First-principles data

compound & symmetry & functional & result \\
\hline
La3YIn2 & Pmc2_1, #26 & r2SCAN & interband ε2 (3 eV) 11; interband ε2 (5 eV) 5.7 \\
Au2GaBi & Pmmn, #59 & r2SCAN & interband ε2 (3 eV) 8.5; interband ε2 (5 eV) 5.5 \\
ZrVB4 & P6/mmm & r2SCAN & interband ε2 (3 eV) 13; interband ε2 (5 eV) 9.2 \\
La2Rh2Sn & C2/c, #15 & r2SCAN & interband ε2 (0.5 eV) 53; interband ε2 (0.75 eV) 38; interband ε2 (1 eV) 32; interband ε2 (1.25 eV) 24; interband ε2 (1.5 eV) 23; interband ε2 (2 eV) 19 \\
Ti3IrSe6 & R-3, #148 & r2SCAN & interband ε2 (0.5 eV) 59; interband ε2 (0.75 eV) 36; interband ε2 (1 eV) 21; interband ε2 (1.25 eV) 12; interband ε2 (1.5 eV) 13; interband ε2 (2 eV) 9.8 \\
Sr4GaSb4 & P4_2/nmc, #137 & r²SCAN+rVV10 & interband ε2 (0.5 eV) 21; interband ε2 (0.75 eV) 7.5; interband ε2 (1 eV) 4.9; interband ε2 (1.25 eV) 1.6; interband ε2 (1.5 eV) 3.0; interband ε2 (2 eV) 4.3 \\
CaPd2Sb2 & I4/mmm, #139 & r2SCAN & interband ε2 (0.5 eV) 30; interband ε2 (0.75 eV) 16; interband ε2 (1 eV) 9.1; interband ε2 (1.25 eV) 8.9; interband ε2 (1.5 eV) 11; interband ε2 (2 eV) 12 \\
ScTiP2 & R-3m & r2SCAN & interband ε2 (3 eV) 13; interband ε2 (5 eV) 9.9 \\
Cu3Se2 & R3m, #160 & r2SCAN & interband ε2 (0.5 eV) 20; interband ε2 (0.75 eV) 13; interband ε2 (1 eV) 4.5; interband ε2 (1.25 eV) 2.5; interband ε2 (1.5 eV) 1.3; interband ε2 (2 eV) 1.9 \\
La2YPt3Ge4 & P-4m2, #115 & r2SCAN & interband ε2 (3 eV) 13; interband ε2 (5 eV) 7.7 \\
HfNiPt & P4/nmm, #129 & r2SCAN & interband ε2 (0.5 eV) 41; interband ε2 (0.75 eV) 60; interband ε2 (1 eV) 38; interband ε2 (1.25 eV) 35; interband ε2 (1.5 eV) 33; interband ε2 (2 eV) 38 \\
Ca3ScAl8 & P3m1, #156 & r2SCAN & interband ε2 (0.5 eV) 107; interband ε2 (0.75 eV) 56; interband ε2 (1 eV) 32; interband ε2 (1.25 eV) 22; interband ε2 (1.5 eV) 18; interband ε2 (2 eV) 21 \\
Sc2ZrB6 & P6/mmm & r2SCAN & interband ε2 (0.5 eV) 36; interband ε2 (0.75 eV) 13; interband ε2 (1 eV) 5.8; interband ε2 (1.25 eV) 2.8; interband ε2 (1.5 eV) 1.8; interband ε2 (2 eV) 7.5 \\
Cu5Sb2 & Ibam, #72 & r2SCAN & interband ε2 (0.5 eV) 73; interband ε2 (0.75 eV) 41; interband ε2 (1 eV) 31; interband ε2 (1.25 eV) 31; interband ε2 (1.5 eV) 22; interband ε2 (2 eV) 25 \\
LaAuAl5 & P4/mmm, #123 & r2SCAN & interband ε2 (3 eV) 17; interband ε2 (5 eV) 6.6 \\
La2Ir2Zn3 & C2/m, #12 & r2SCAN & interband ε2 (0.5 eV) 49; interband ε2 (0.75 eV) 39; interband ε2 (1 eV) 36; interband ε2 (1.25 eV) 30; interband ε2 (1.5 eV) 22; interband ε2 (2 eV) 18 \\
Y4Rh3Ga & Pmm2, #25 & r2SCAN & interband ε2 (3 eV) 14; interband ε2 (5 eV) 6.0 \\
Ba2InBiP & P2_1/m, #11 & r²SCAN+rVV10 & interband ε2 (3 eV) 11; interband ε2 (5 eV) 6.4 \\
Y2MgPd2 & Immm, #71 & r2SCAN & interband ε2 (3 eV) 6.0; interband ε2 (5 eV) 5.8 \\
Ca2Pd4CuGa3 & P-4m2, #115 & r2SCAN & interband ε2 (3 eV) 7.2; interband ε2 (5 eV) 5.1 \\
Ti2PdPt2 & P4/mbm, #127 & r2SCAN & interband ε2 (3 eV) 18; interband ε2 (5 eV) 11 \\
YRh2Ga3 & P6/mmm, #191 & r2SCAN & interband ε2 (3 eV) 8.4; interband ε2 (5 eV) 7.1 \\
BiIrS2 & R-3m & r2SCAN & interband ε2 (0.5 eV) 9.5; interband ε2 (0.75 eV) 5.7; interband ε2 (1 eV) 4.6; interband ε2 (1.25 eV) 6.1; interband ε2 (1.5 eV) 10; interband ε2 (2 eV) 12 \\
IrZn4 & C2/c & r2SCAN & interband ε2 (3 eV) 14; interband ε2 (5 eV) 9.3 \\